crystal, space group, system, theory, remark, midgap formation energy [eV]
Mg1 Mo1 O6 Te1, P21212, "Al replacing Mg, in the growth environment that most promotes this defect", r2SCAN+rVV10 with HSE06 band edges, further charges may be stable, 0.25